{"formula": "wurtzite AlN", "sg": "P63mc", "case": "Re on Al's site, charge -1, spin 5/2, about C3v symmetry, nucleus: N with 3 Al at 1.85 Å and 1 Re at 2.09 Å, 2.09 Å from the atom with the most spin", "xc": "HSE06", "isotropic part of the nitrogen-14 hyperfine tensor [MHz]": -0.44, "¹⁴N anisotropic hyperfine constant b (A∥ = a + 2b) [MHz]": -0.65, "¹⁴N nuclear quadrupole coupling constant [MHz]": 0.84, "EFG asymmetry parameter η": 0.00, "net spin within the atom's Voronoi cell [electrons]": 0.194, "net p-electron spin within the atom's projector augmented-wave sphere [electrons]": 0.051}